DFT results

## KNa2YCl6 (space group R3, rhombohedral), neutral yttrium on the sodium site (site 2 of 2), cell size N_atoms = 30
r2SCAN results
mean outward shift of the defect site's first shell of neighbours: -0.090 Å
largest shift of a host atom: 0.194 Å